{"compound": "bare Ag(111)", "system": "ordered monolayer of the sulfonic acid C18H38O3S (R-SO3H → RSO3* + ½ H2, R = octadecyl), 4.63 molecules per nm², 1 per cell", "method": "rev-vdW-DF2", "remark": "this kind of calculation missed its lab check; such tilts were far too large", "off-normal tilt of the molecular chains [°]": 38}
{"compound": "gas-phase dissociative electron attachment e⁻ + WO2(NEt2)2 → WO(NEt2)2 + O⁻", "method": "r²SCAN-D4//ωB97X-D3(BJ)", "remark": "not checked against measurements", "thermodynamic energy threshold E_thr at 0 K [eV]": 5.98}
{"compound": "B diffusion along the Σ17 (530)[001] symmetric tilt grain boundary in bcc W", "method": "RPBE", "remark": "the same calculation in r2SCAN missed its lab check", "segregation energy relative to the most stable site in bulk W (negative = favourable) [eV]": -3.60}
{"compound": "O vacancy near the interface of HfO2/SiO2 on Si(001) (model 2)", "system": "second SiO2/HfO2 interface (3), 1.0 Å into the amorphous SiO2, at a site bonded to 2 Si", "method": "HSE06 hybrid DFT", "remark": "one site in one model; not converged with the cell's size; this method missed its lab check", "effective Hubbard correlation energy U of the defect at charge +1 [eV]": -0.96}
{"compound": "amorphous SiO2 with 4.1 OH per nm²", "system": "O atom (in a molecule with no bond to the surface; bonded to C and Si; one of 2 alike) of intact adsorbed (3-aminopropyl)triethoxysilane, coverage 0.69 per nm²", "method": "HSE06 ΔSCF on r²SCAN+rVV10 geometries", "remark": "not checked against measurements; one small patch, and a learned potential made the glass; the surface is metastable, as it has a lower form", "core-level O 1s binding-energy shift (relative to O bonded to C and Si in gaseous APTES) [eV]": 0.42}
{"compound": "an adlayer of Al(CH3) on Al/Cu-terminated η2-CuAl(001) (axes b < c < a)", "system": "1.23 nm² cell", "method": "optB88-vdW//rev-vdW-DF2", "remark": "not checked against measurements", "average formation energy per adsorbate with respect to solid Al, CH4 gas and H2 gas, 0.8 adsorbates/nm² [eV]": 0.12, "average formation energy per adsorbate with respect to solid Al, CH4 gas and H2 gas, 5.7 adsorbates/nm² [eV]": -0.10, "average formation energy per adsorbate with respect to solid Al, CH4 gas and H2 gas, 8.1 adsorbates/nm² [eV]": -0.09, "average formation energy per adsorbate with respect to solid Al, CH4 gas and H2 gas, 8.9 adsorbates/nm² [eV]": 0.11, "average formation energy per adsorbate with respect to solid Al, CH4 gas and H2 gas, 9.7 adsorbates/nm² [eV]": 0.26, "average formation energy per adsorbate with respect to solid Al, CH4 gas and H2 gas, 10.6 adsorbates/nm² [eV]": 0.41}
{"compound": "α-Al2O3", "system": "Hf_{Al}-Cl_{O} complex, charge state +1, total spin 1/2, approximate point group C1", "method": "PBEsol on HSE06 geometries", "integrated spin density summed over all Al sites [electrons]": 0.07, "integrated spin density summed over all Cl sites [electrons]": 0.07, "integrated spin density summed over all Hf sites [electrons]": 0.58, "integrated spin density summed over all O sites [electrons]": 0.28}
{"compound": "wurtzite AlN", "space_group": "P63mc", "system": "Vac_{N}-Si_{Al} complex, net spin moment: 0 μB for charge 0, 1 μB for charge -1", "method": "DD-r²SCAN", "remark": "a lower electronic state was found; from an extrapolated curve; such barriers missed their lab check, and real ones can be far lower", "classical electron trapping barrier from configuration-coordinate potential energy curves, defect charge 0 before capture [eV]": 0.10}
{"compound": "isolated Na atom adsorbed on the basal plane of single-layer 1T-PtS2", "method": "transition-state theory on rev-vdW-DF2 with r²SCAN+rVV10's prefactor", "remark": "the same calculation in r2SCAN+rVV10 missed its lab check on barriers", "Γ_hop per path in the easiest direction at 25 °C [s⁻¹]": 1.1e+11}
{"compound": "amorphous indium gallium zinc oxide with an atomic ratio of In:Ga:Zn = 1:4:1", "system": "O atom (bonded to 3 Ga; 3.82 Å from the defect) (the lower in shift of 2 such) at an O vacancy holding two H (charge 0; as two H on metals; the missing O was bonded to 2 Ga and 1 Zn; nearest metals Ga at 1.8 Å, Ga at 2.4 Å, Zn at 2.6 Å, Ga at 3.0 Å and Ga at 3.6 Å)", "method": "r2SCAN meta-GGA", "remark": "not checked against measurements; a learned potential made the glass; includes a lasting rearrangement of the glass; with the core hole its sign may differ", "initial-state oxygen 1s core-electron binding energy minus its mean value in the film without defects [eV]": 0.51, "initial-state ΔBE(O 1s) vs. the same atom without the defect [eV]": 0.57}
{"compound": "Ni(acac)2 adsorbed on Ni/Si-terminated NiSi(010) (axes b < a < c)", "system": "acac: acetylacetonate", "method": "optB88-vdW//rev-vdW-DF2", "remark": "the same calculation in rev-vdW-DF2 missed its lab check on binding energies", "adsorption Gibbs free energy ΔG_ads(T, p) at T = 200 °C and p = 10 Pa, harmonic approximation [eV]": -2.28, "adsorption Gibbs free energy ΔG_ads(T, p) at T = 300 °C and p = 10 Pa, harmonic approximation [eV]": -1.97, "adsorption Gibbs free energy ΔG_ads(T, p) at T = 400 °C and p = 10 Pa, harmonic approximation [eV]": -1.66}
{"compound": "an extra Sn atom in amorphous TiO2", "system": "charge +4, Fermi level at mid-gap, mean over cells' lowest sites", "method": "r2SCAN meta-GGA", "remark": "not checked against measurements; a learned potential made the glass", "solution energy referenced to bulk Sn [eV]": -3.42, "dissolution energy with respect to a free Sn atom [eV]": -6.55}
{"compound": "CO on the bare ZrN(100) surface", "system": "not dissociated, surface concentration 0.73E14 cm-2", "method": "r²SCAN+rVV10", "remark": "the program warned about an electronic state", "E_def,surf [eV]": 0.59, "adsorbate distortion energy [eV]": 0.31, "interaction term of the adsorption energy, with adsorbate and surface in their deformed geometries [eV]": -2.17, "non-local dispersion part of the adsorption energy [eV]": -0.15, "change in zero-point energy upon adsorption [eV]": 0.05, "maximum harmonic frequency of the adsorbate [1/cm]": 1633}
{"compound": "a free-standing (010) film of 6 cation layers cut from polar orthorhombic (Pca21) HfO2", "system": "polar axis c, 1×2 cell, bare", "method": "LDA on r²SCAN+rVV10 geometries", "remark": "not checked against measurements; it may have no barrier to the lower form; only metastable", "surface energy γ (mean of both faces) [J/m2]": 2.13, "relative energy ΔE referenced to monoclinic P21/c bulk [meV per cation]": 632.4, "absolute vacuum-level difference between the two surfaces [eV]": 0.00}
{"compound": "β-Si3N4(0001) with 6.0 surface NH2 and 6.0 surface NH species per square nanometre", "system": "reaction N-SiH2(NEt2)* + NH2 → N-SiH2(NH2)* + NEt2 (ligand's substitution by a radical; following N-H* + SiH2(NEt2)2 → N-SiH2(NEt2)* + HNEt2; the grafted Si is bonded to one NH of the surface), 1.50 nm² slab cell", "method": "transition-state theory on HSE06-D3(BJ)//r²SCAN+rVV10 with a ωB97M-V cluster correction", "remark": "not checked against measurements", "log10 of the reaction rate per free site in s⁻¹ from the gas at 1 Torr and 100 °C": 0.0, "log10 of the reaction rate per free site in s⁻¹ from the gas at 1 Torr and 200 °C": 0.4, "log10 of the reaction rate per free site in s⁻¹ from the gas at 1 Torr and 300 °C": 0.7, "log10 of the reaction rate per free site in s⁻¹ from the gas at 1 Torr and 400 °C": 0.9, "base-10 logarithm of the rate constant (s⁻¹) at 100 °C, with the start of the path as the reference state": 6.6, "base-10 logarithm of the rate constant (s⁻¹) at 200 °C, with the start of the path as the reference state": 7.6}
{"compound": "hexagonal Ti", "space_group": "P63/mmc", "system": "S_{i} center, lowest-energy site, S coordinated by 6 Ti, relative to gas-phase S2", "method": "RPBE on rescaled r²SCAN geometries", "remark": "not checked against measurements", "heat of solution without zero-point correction [eV]": -2.10, "solution energy including r2SCAN zero-point energy [eV]": -2.05}
{"compound": "7.6×10²⁰ cm⁻³ Pb-doped SiC (polytype 3C, F-43m, C-site dopant fraction 1.56%)", "system": "periodic neutral impurities, r2SCAN lattice of the undoped host, spin-orbit coupling neglected", "method": "LAK on r²SCAN geometries", "remark": "not checked against measurements", "calculated mean energy of the Pb p level in the gap above the valence band edge [eV]": 1.14, "calculated Pb p gap-state band bottom, measured from the valence-band maximum [eV]": 0.77, "calculated E_top − E_VBM of the Pb p level in the gap [eV]": 1.43, "occupation of the in-gap Pb p state [%]": 100, "Pb character of the Pb p-like in-gap state [%]": 32}
{"compound": "the reaction Ru(hfac)2(CO)2* → Ru(CF3C(O)CC(CF3)O)(hfac)(CO)2* + H* on Ru(0001) precovered with 3.8 CO per nm²", "system": "1.59 nm² cell, hfac: hexafluoroacetylacetonate", "method": "harmonic transition-state theory on optB88-vdW//rev-vdW-DF2", "remark": "the same calculation in rev-vdW-DF2 missed its lab check on clean surfaces' barriers; the barrier may be too high, as the path starts above the reactants' lowest state; may be too fast, as any rise to the separated fragments isn't counted", "lg(k_fwd/s⁻¹) at 200 °C": 2.2, "lg(k_fwd/s⁻¹) at 300 °C": 4.0, "lg(k_fwd/s⁻¹) at 400 °C": 5.2}
{"compound": "zinc on the hafnium site near the interface of a-HfO2 on a-InGaZn4O7", "system": "1.1 Å deep into the amorphous HfO2 from interface 2, 6-fold coordinated by O, Fermi level at a-InGaZn4O7 VBM, hcp Zn and hcp Hf as references", "method": "HISS", "remark": "one site in one model; a hybrid's energy for a metal is a doubtful reference; not checked against measurements", "E_f (q = 0) [eV]": 9.23, "E_f (q = -1) [eV]": 11.18}
{"compound": "monoclinic ZrO2", "space_group": "P21/c", "system": "Co_{Zr} center, charge +2, spin 5/2, about C1 symmetry, nucleus: O with 1 Co at 2.08 Å and 3 Zr at 2.11 to 2.23 Å, 2.08 Å from the atom with the most spin", "method": "HSE06 hybrid DFT", "remark": "a lower, rearranged state exists; the ground state is unsure", "¹⁷O isotropic hyperfine coupling constant [MHz]": -12.6, "anisotropic part b of the ¹⁷O hyperfine interaction (A∥ = a_iso + 2b) [MHz]": -3.59, "e²qQ/h for ¹⁷O [MHz]": -2.14, "EFG asymmetry parameter η": 0.36, "atomic spin population (Voronoi partitioning) [electrons]": 0.102, "s-orbital spin population in the atom's PAW sphere [electrons]": 0.008}
{"compound": "amorphous indium gallium zinc oxide with an atomic ratio of In:Ga:Zn = 3:2:1", "system": "O atom (of a hydroxyl; neighbours Ga at 1.90 Å (which has 4 O), In at 2.21 Å (6 O); H at 0.976 Å; 0.98 Å from the defect) at interstitial H (charge +1; as a hydroxyl; nearest metals Ga at 2.4 Å, Ga at 2.7 Å, In at 2.8 Å, Ga at 3.1 Å and Ga at 3.4 Å), broadening = 1 eV, energy calibrated to expt. ZnO peak", "method": "r²SCAN with half a core hole", "remark": "not checked against measurements; a learned potential made the glass", "absorption cross-section at the only O K-edge peak [Mb]": 1.36}
{"compound": "HfZrO4", "space_group": "Pc", "system": "Sr on Hf's site next to a vacancy of O, polar orthorhombic phase, Hf and Zr in alternate (001) planes, charge 0, on the O site with 2 Hf at 2.04 to 2.13 Å and 1 Zr at 2.17 Å, atom: Sr with 7 O at 2.32 to 2.81 Å, part of the defect", "method": "PBEsol ΔSCF on r²SCAN geometries", "remark": "such values missed their lab check, which had only other elements", "Sr 3d core-level binding energy shift relative to substitutional Sr on the Hf site in charge state -2 [eV]": 1.28}
{"compound": "missing O atom with Cl added, near the boundary of amorphous La2O3 on amorphous SiO2", "system": "a-La2O3 side of interface 1, d = 0.5 Å", "method": "TASK", "remark": "one site in one model; shallow levels aren't counted; includes a wider rearrangement of the stack; its depth differs with its charge", "most stable defect charge state with the Fermi energy at the amorphous La2O3 valence-band edge [e]": 1, "most stable charge state when EF lies at the CBM of a-La2O3 [e]": -1}
{"compound": "decomposition of chemisorbed or physisorbed SiH2I to surface-bound SiHI and H on Si/Ti-terminated Ti5Si3(0001)", "method": "optB88-vdW//rev-vdW-DF2", "remark": "not checked against measurements; the program warned about an electronic state", "ΔEr (each adsorbed species calculated separately) [eV]": -0.84}
{"compound": "hexagonal La2O3", "system": "O_{i}-Ge_{La} complex, charge 0, spin 1/2, about C1 symmetry, nucleus: La with 8 O at 2.39 to 2.82 Å, 2.82 Å from the atom with the most spin, mean of 2 alike", "method": "DD-PBE0 on HSE06 geometries", "remark": "this charge is never the stable one; the isotropic part lacks core polarization", "¹³⁹La Fermi contact hyperfine coupling [MHz]": -18.5, "b(¹³⁹La) (A∥ = a_iso + 2b) [MHz]": -1.44}
{"compound": "Nb substituting for Ru in amorphous Ru37Ta37N26", "system": "unweighted average over sites", "method": "r2SCAN meta-GGA", "remark": "not checked against measurements; a learned potential made the glass; some hops end in hardly any well; only 1 site gave a value; sites were chosen for an easy hop of the host's atom", "Em (hop into adjacent Ru vacancy) [eV]": 1.40, "vacancy-assisted diffusion activation energy measured from the Ru self-diffusion value (difference of migration barriers, less the binding to the vacancy) [eV]": -0.68}
{"compound": "amorphous Ga2O3", "system": "H atom (of a hydroxyl; nearest O at 0.978 and 1.91 Å; its O has Ga at 1.88 Å (which has 4 O), Ga at 1.96 Å (6 O)) at interstitial H (charge +1; as a hydroxyl; nearest metals Ga at 2.4 Å, Ga at 2.5 Å, Ga at 2.5 Å, Ga at 2.6 Å and Ga at 3.0 Å)", "method": "r2SCAN meta-GGA", "remark": "such values missed their lab check, which had only other elements; a learned potential made the glass", "quadrupolar coupling C_Q(²H) [MHz]": 0.247, "EFG asymmetry parameter η": 0.07}
{"compound": "chd adsorbed on Rh(111) precovered with 1.3 hfac per nm²", "system": "1.57 nm² cell, chd: 1,3-cyclohexadiene, hfac: hexafluoroacetylacetonate", "method": "RPBE//rev-vdW-DF2", "remark": "the same calculation in rev-vdW-DF2 missed its lab check on clean surfaces; the clean surface's cell may differ in width", "weakening of adsorption relative to the clean surface (positive if weaker) [eV]": -0.04}
{"compound": "tetragonal Ta4N3", "space_group": "I4/mmm", "system": "H diffusing interstitially", "method": "RPBE on rescaled r²SCAN geometries", "remark": "not checked against measurements", "migration energy Em within the (001) plane excluding ZPE [eV]": 2.78, "diffusion barrier in the (001) plane with r2SCAN zero-point correction [eV]": 2.87}
{"compound": "reaction TiCl4* → TiCl3* + Cl* on Al-terminated γ-TiAl(110) precovered with 8.8 Cl per nm²", "system": "simulation cell of 1.37 nm² in the surface plane", "method": "RPBE//rev-vdW-DF2", "remark": "the surface itself rearranges; the layer has a lower arrangement that the search missed; the layer rearranges into a higher form than its reference, and a lower one may exist; the search may have missed a lower arrangement of the layer; may include a further rebuilding of the surface; the layer is metastable; only an estimate, as no saddle converged; the reactant is unbound in this method, so this means little", "transition-state energy relative to the adsorbed reactant [eV]": 3.95}
{"compound": "BaSnO3 (perovskite)", "system": "epitaxial (111) film, 0% in-plane biaxial strain, R-3c symmetry, axes apc ≤ bpc ≤ cpc", "method": "DFT-LDA", "remark": "the same calculation in r2SCAN+rVV10 missed its lab check; its symmetry isn't settled; r2SCAN+rVV10 missed a lab check of how strain shifts anatase's soft mode", "fraction of the a-axis ionic permittivity due to the soft mode": 0.37, "relative weight of the soft mode in the phonon part of the permittivity (E ∥ b)": 0.37, "ratio of the soft-mode dielectric strength to the ionic permittivity along c": 0.37}
{"compound": "amorphous ternary oxide containing gallium and zinc in a mole ratio of 1 to 2", "system": "Ga atom (bonded to 4 O; 3.98 Å from the defect) at an O vacancy with one H 2.1 Å away (charge +1; as H on metal; the missing O was bonded to 3 Ga; the metals nearest to the vacant site are Ga at 1.9 Å, Ga at 2.2 Å, Ga at 2.4 Å, Zn at 2.6 Å and Zn at 2.7 Å)", "method": "LAK on r²SCAN geometries", "remark": "such values missed their lab check; a learned potential made the glass", "⁷¹Ga C_Q [MHz]": 23.0}